Simulation summary

Q: What does r2SCAN+U give for magnesium chromium oxide (Mg<sub>3</sub>Cr<sub>3</sub>O<sub>8</sub>) (#166)?
A: The permittivity at 633 nm (ε1) is 3.9 and the permittivity at 633 nm (ε2) is 0.54.

Task: estimate the DFT (r2SCAN) result for hafnium zirconium oxide (HfZr<sub>3</sub>O) (#221).
Answer: permittivity at 633 nm (ε1) 3.1 and permittivity at 633 nm (ε2) 31

Task: estimate the DFT (r2SCAN) result for intermetallic Sc<sub>2</sub>CuZn<sub>5</sub> (#63).
Answer: permittivity at 633 nm (ε1) -10 and permittivity at 633 nm (ε2) 11

Task: estimate the DFT (r2SCAN) result for scandium nickel silicide (Sc<sub>4</sub>NiSi<sub>8</sub>) (#25).
Answer: permittivity at 633 nm (ε1) 3.3 and permittivity at 633 nm (ε2) 22